| formula | space group | system | theory | remark | result |
|---|---|---|---|---|---|
| ZnMnIn4S8 | No. 8 | - | r2SCAN+rVV10 with independent particles and HSE06's gap, where absorption reaches 1 per μm | by direct transitions alone, 0.90 eV above the indirect gap | E(α = 1 μm⁻¹) 2.55 eV |
| Li2SrGeTe4 | No. 121 | gap: HSE06, wavelength: 589, thickness: 500 | r2SCAN with independent particles and HSE06's gap, where absorption reaches 1 per μm | 1.25 eV above the gap | E(α = 1 μm⁻¹) 2.05 eV |
| Ca5Ga2As6 | No. 55 | - | r2SCAN with independent particles and HSE06's gap, where absorption reaches 1 per μm | 0.62 eV above the gap | E(α = 1 μm⁻¹) 1.33 eV |
| Bi4Ti3O12 | No. 41 | - | r2SCAN with independent particles and HSE06's gap, where absorption reaches 1 per μm | by direct transitions alone, 0.26 eV above the indirect gap | E(α = 1 μm⁻¹) 4.13 eV |
| Y2O2Se | No. 164 | - | r2SCAN with independent particles and HSE06's gap, where absorption reaches 1 per μm | by direct transitions alone, 0.89 eV above the indirect gap | E(α = 1 μm⁻¹) 4.03 eV |
| Nd2CdO2Se2 | No. 137 | - | r2SCAN with independent particles and HSE06's gap, where absorption reaches 1 per μm | - | E(α = 1 μm⁻¹) 3.07 eV |
| MoTeSe | No. 164 | - | r2SCAN with independent particles and HSE06's gap, where absorption reaches 1 per μm | by direct transitions alone, 0.77 eV above the indirect gap | E(α = 1 μm⁻¹) 1.65 eV |
| ordered InTe0.5S0.5 | No. 156 | - | r2SCAN with independent particles and HSE06's gap, where absorption reaches 1 per μm | by direct transitions alone, 0.89 eV above the indirect gap | E(α = 1 μm⁻¹) 2.03 eV |
| La2Hf2O5S2 | I4/mmm | - | r2SCAN with independent particles and HSE06's gap, where absorption reaches 1 per μm | 0.70 eV above the gap | E(α = 1 μm⁻¹) 3.99 eV |
| Y3GaO6 | Cmc21 | - | r2SCAN with independent particles and HSE06's gap, where absorption reaches 1 per μm | by direct transitions alone, 0.25 eV above the indirect gap | E(α = 1 μm⁻¹) 5.70 eV |
| B4 MgSe | - | - | r2SCAN with independent particles and HSE06's gap, where absorption reaches 1 per μm | - | E(α = 1 μm⁻¹) 3.76 eV |
| Li5AsSe4Br2 | Amm2 | - | r2SCAN with independent particles and HSE06's gap, where absorption reaches 1 per μm | by direct transitions alone, 0.33 eV above the indirect gap | E(α = 1 μm⁻¹) 2.46 eV |
| Hf2ZrN4 | No. 63 | - | r2SCAN with independent particles and HSE06's gap, where absorption reaches 1 per μm | by direct transitions alone, 0.81 eV above the indirect gap | E(α = 1 μm⁻¹) 1.55 eV |
| chalcopyrite CdSnP2 | No. 122 | - | r2SCAN with independent particles and HSE06's gap, where absorption reaches 1 per μm | - | E(α = 1 μm⁻¹) 1.33 eV |
| As2Te2Se | No. 166 | - | an independent-particle absorption spectrum (r2SCAN+rVV10, shifted to G0W0's gap) | by direct transitions alone, 0.23 eV above the indirect gap | E(α = 1 μm⁻¹) 0.94 eV |
| CdTi2O5 | No. 63 | gap: HSE06, wavelength: 589, thickness: 500 | r2SCAN with independent particles and HSE06's gap, where absorption reaches 1 per μm | - | E(α = 1 μm⁻¹) 4.88 eV |
| KInTe2 | I-42d | - | an independent-particle absorption spectrum (r2SCAN+rVV10, shifted to HSE06's gap) | - | E(α = 1 μm⁻¹) 2.05 eV; long-wavelength birefringence in the independent-particle approximation 0.219; polarization-dependent absorption edge shift 0.69 eV; static refractive index in the independent-particle approximation 2.47; ε_∞ (IPA) 6.10; maximum theoretical power conversion efficiency (PCE) of a solar absorber layer 50 nm thick 6.9 % |
| CaCu2SiTe3S | Cm | - | r2SCAN with independent particles and HSE06's gap, where absorption reaches 1 per μm | by direct transitions alone, 0.71 eV above the indirect gap | E(α = 1 μm⁻¹) 2.47 eV |
| Li2BaTe2 | No. 164 | - | r2SCAN+rVV10 with independent particles and HSE06's gap, where absorption reaches 1 per μm | by direct transitions alone, 0.48 eV above the indirect gap | E(α = 1 μm⁻¹) 3.33 eV |
| TbS2 | P21/c | gap: HSE06, wavelength: 633, thickness: 500 | r2SCAN+rVV10 with independent particles and HSE06's gap, where absorption reaches 1 per μm | by direct transitions alone, 1.63 eV above the indirect gap | E(α = 1 μm⁻¹) 2.62 eV |
| Hg2WO4 | C2/c | - | r2SCAN with independent particles and HSE06's gap, where absorption reaches 1 per μm | by direct transitions alone, 0.16 eV above the indirect gap | E(α = 1 μm⁻¹) 3.14 eV |
| tetragonal spinel LiZnNbO4 | P4322 | gap: own, wavelength: 589, thickness: 500 | r2SCAN with independent particles and r2SCANh's gap, where absorption reaches 1 per μm | by direct transitions alone, 0.19 eV above the indirect gap | E(α = 1 μm⁻¹) 4.55 eV |
| tetragonal spinel CuCr2O4 | - | - | r2SCAN+U with independent particles and r2SCAN+U's gap, where absorption reaches 1 per μm | by direct transitions alone, 0.17 eV above the indirect gap | E(α = 1 μm⁻¹) 0.68 eV |
| AgIn2AsTe2 | No. 119 | - | r2SCAN with independent particles and HSE06's gap, where absorption reaches 1 per μm | - | E(α = 1 μm⁻¹) 0.71 eV |
| GaAl2Sb3 | No. 9 | gap: HSE06, wavelength: 1550, thickness: 500 | r2SCAN with independent particles and HSE06's gap, where absorption reaches 1 per μm | - | E(α = 1 μm⁻¹) 1.84 eV |
| Ti2VO5 | No. 15 | - | r2SCAN+U with independent particles and r2SCAN+U's gap, where absorption reaches 1 per μm | by direct transitions alone, 0.10 eV above the indirect gap | E(α = 1 μm⁻¹) 0.70 eV |
| Ca3Al2O6 | R-3 | - | r2SCAN+rVV10 with independent particles and HSE06's gap, where absorption reaches 1 per μm | by direct transitions alone, 0.41 eV above the indirect gap | E(α = 1 μm⁻¹) 5.33 eV |
| Cu3ZnV4O14 | No. 1 | - | r2SCAN+U with independent particles and r2SCAN+U's gap, where absorption reaches 1 per μm | by direct transitions alone, 0.29 eV above the indirect gap | E(α = 1 μm⁻¹) 2.25 eV |
| tetragonal SrBi4Ti4O15 | - | - | r2SCAN with independent particles and HSE06's gap, where absorption reaches 1 per μm | by direct transitions alone, 1.02 eV above the indirect gap | E(α = 1 μm⁻¹) 3.93 eV |
| MgIn2Te4 | I-4 | - | r2SCAN+rVV10 with independent particles and HSE06's gap, where absorption reaches 1 per μm | - | E(α = 1 μm⁻¹) 2.06 eV |
| NaInTe2 | No. 140 | - | an independent-particle absorption spectrum (r2SCAN+rVV10, shifted to HSE06's gap) | by direct transitions alone, 1.00 eV above the indirect gap | E(α = 1 μm⁻¹) 2.35 eV |
| MgZnTe2 | P-4m2 | - | r2SCAN+rVV10 with independent particles and HSE06's gap, where absorption reaches 1 per μm | - | E(α = 1 μm⁻¹) 2.59 eV |